Compound & Case & Theory & Remark & (0/−) acceptor level below the conduction band [eV] & (−/2−) double acceptor level below the conduction band [eV] & (0/−) acceptor level above the valence band [eV] & (−/2−) double acceptor level above the valence band [eV] \\
\hline
interstitial O in amorphous InGaZnO4 & at a site where it rests at charge 0 as a peroxide ion, with O bonded to In at 2.16 Å, In at 2.40 Å, and O bonded to Ga at 1.86 Å, In at 2.24 Å & DD-PBE0 & a learned potential made the glass; not checked against measurements, and a related check on crystals missed; a single hole may be bound too weakly; one site in one model & 1.31 & 2.06 & 2.02 & 1.27 \\